First-principles data

The (001) surface plane of karrooite (magnesium dititanate) (space group Cmcm) (15.0-Å-thick slab) was studied in r²SCAN, where its EA equals 3.7 eV.
Within PBE, Pb4SSe3 (110) (space group P4/mmm) (9.1-Å-thick slab) is found to have an EA of 3.6 eV.
Within PBE, the (100) surface plane of hafnium titanate (HfTiO4) (space group Pmn21) (3.9-Å-thick slab) is found to have an EA of 3.4 eV.
The (001) surface plane of magnesium telluride (MgTe) (space group Fm-3m) (17.9-Å-thick slab) was studied in r²SCAN, where its EA equals 4.1 eV.
The (001) surface of ZrTiO4 (space group P2/c) (5.2 Å film) was studied in LDA, where its EA equals 3.4 eV.
Within r²SCAN+rVV10, NbSiC2 (10-10) (space group P63mc) (5.5-Å-thick slab) is found to have an EA of 4.9 eV.
WHfO4 (100) (space group Pmn21) (6.1-Å-thick slab) was studied in r²SCAN, where its EA equals 3.3 eV.
A two-dimensional structure of SnGeSe4 (space group P2/m) (1 ML) was studied in PBE+D3(BJ), where its EA equals 5.5 eV.
A sheet of Au2WS4 (space group P-42m) (2 layers) was studied in PBE+D3(BJ), where its EA equals 4.2 eV.
ZnHgTe2 (11-20) (space group R3m) (11.3-Å-thick slab) was studied in HSE06, where its EA equals 4.0 eV.
Si2CGe (11-20) (space group P3m1) (3.5-Å-thick slab) was studied in PBE, where its EA equals 4.2 eV.
A two-dimensional structure of 3R-moly disulfide (1 ML) was studied in r²SCAN+rVV10, where its EA equals 4.4 eV. As measured, MoS2 (P63/mmc) has an electron affinity of 4 eV.